Calculated properties

At the LDA level, the neutral point defect V_Se (site 1 of 3) in Sn₄Ge₂Se₃Te₃ in Pm, monoclinic (24-atom cell, μ_i = μ_i(pure element)) (remark: doubtful: it includes the strain energy of another functional's geometry) shows an E_f of 2.5 eV.

At the PET-OMAD-S+D3(BJ) (machine-learned potential) level, the neutral point defect V_W (site 3 of 4) in W₄S₇Te in P3m1, trigonal (36-atom cell, μ_i = μ_i(pure element)) shows an E_f of 6.1 eV.

According to PET-OMAD-S (machine-learned potential), the neutral point defect Ge_Si (next to 5 Si and 5 W) in W₃Ge₂Si₄ in Fmm2, orthorhombic (27-atom cell, μ_i = μ_i(pure element)) has an E_f of 0.6 eV.

According to rVV10, the neutral point defect V_W (site 2 of 2) in tungsten molybdenum sulfide W₃MoS₈ in P6̄m2, hexagonal (36-atom cell, μ_i = μ_i(pure element)) has an E_f of 5.2 eV.

According to r²SCAN, the neutral point defect V_Ge in W₂MoGe₂Si₄ in Fmm2, orthorhombic (27-atom cell, μ_i = μ_i(pure element)) has an E_f of 1.7 eV.

At the optB88-vdW level, the neutral point defect V_Au in yuanjiangite (AuSn) (32-atom cell, Au-rich growth conditions) (remark: doubtful: it includes the strain energy of another functional's geometry) shows an E_f of 0.3 eV.

At the PET-OMAD-S (machine-learned potential) level, the neutral point defect V_Br in Sr₂CuO₂Br₂ in I4/mmm, tetragonal (35-atom cell, μ_i = μ_i(pure element)) (remark: doubtful: it includes the strain energy of another functional's geometry) shows an E_f of 2.1 eV.

According to PET-OMat-S (machine-learned potential), the neutral point defect La_Ga (next to 6 La and 3 Mg) in MgLaGa intermetallic in P31m, trigonal (27-atom cell, μ_i = μ_i(pure element)) has an E_f of 2.7 eV.

At the PBE level, the neutral point defect Ru_Ir in RuIr intermetallic in R3̄m, rhombohedral (32-atom cell, Ru-rich growth conditions) shows an E_f of 0.1 eV.

At the PET-OMat-S (machine-learned potential) level, the neutral point defect V_Ni in NiAsSe in P2₁3, cubic (24-atom cell, μ_i = μ_i(pure element)) shows an E_f of 1.7 eV.

At the MACE-MPA-0+D3(BJ) (machine-learned potential) level, the neutral point defect Cu_Al in copper aluminum gallium oxide Cu₂AlGaO₄ in P3̄m1, trigonal (32-atom cell, μ_i = μ_i(pure element)) shows an E_f of 6.5 eV.

According to PBE, the neutral point defect V_Zn (site 2 of 2) in silver zinc germanide Ag₃Zn₃Ge₂ in Pmm2, orthorhombic (32-atom cell, μ_i = μ_i(pure element)) has an E_f of 0.1 eV.

According to PBEsol, the neutral point defect Ta_Nb in vanadium tantalum niobium carbide VTaNbC₃ in P3m1, trigonal (24-atom cell, μ_i = μ_i(pure element)) has an E_f of -0.2 eV.

According to r2SCAN+D3(BJ), the neutral point defect V_O (3-fold site) in monoclinic HfO₂ (24-atom cell, Hf-rich growth conditions) (remark: doubtful: it includes the strain energy of another functional's geometry) has an E_f of 1.2 eV.

According to PBEsol, the neutral point defect V_Ge in GeP₃ in R3̄m, rhombohedral (32-atom cell, Ge-rich growth conditions) has an E_f of 1.3 eV.

At the r2SCAN+D4 level, the neutral point defect Hᵢ in lithium bromide LiBr in I4/mmm, tetragonal (Br-rich chemical potentials, 32 atoms per supercell, biaxial ε_∥ = +2% in (001)) (remark: doubtful: it includes the strain energy of another functional's geometry) shows an E_f of 2.5 eV.

According to MACE-MPA-0 (machine-learned potential), the neutral point defect La_Li in LiLaIn₆ intermetallic in P4/mmm, tetragonal (32-atom cell, μ_i = μ_i(pure element)) has an E_f of -1.0 eV.

At the LDA level, a neutral O vacancy (3-fold site) in LiBO2 in P21/c (32-atom cell, from the pure elements) (remark: doubtful: it includes the strain energy of another functional's geometry) shows an E_f of 6.6 eV.

At the PBE level, a neutral Y-on-Ba antisite in Ba2YNbO6 in Fm-3m (30-atom cell, from the pure elements) shows an E_f of 2.3 eV.

At the PET-OMat-S (machine-learned potential) level, the neutral point defect V_Te (site 6 of 6) in magnesium cadmium zinc telluride MgCd₃Zn₂Te₆ in P3m1, trigonal (36-atom cell, μ_i = μ_i(pure element)) shows an E_f of 3.0 eV.

At the PBEsol level, a neutral Sr interstitial in BaSr4 in R-3m (35-atom cell, Sr-rich) shows an E_f of 1.7 eV.

At the r2SCAN+D3(BJ) level, the neutral point defect V_W in tungsten molybdenum sulfide WMoS₄ in Pmma, orthorhombic (24-atom cell, μ_i = μ_i(pure element)) shows an E_f of 6.8 eV.

According to r²SCAN, the neutral point defect V_Zr in zirconium bromide ZrBr₃ in P6₃/mcm, hexagonal (24-atom cell, Zr-rich growth conditions) (remark: doubtful: it includes the strain energy of another functional's geometry) has an E_f of 1.5 eV.

According to vdW-DF-cx, a neutral Cu-on-Ga antisite in CuGaSTe in R3m (28-atom cell, from the pure elements) (remark: doubtful: it includes the strain energy of another functional's geometry) has an E_f of 1.0 eV.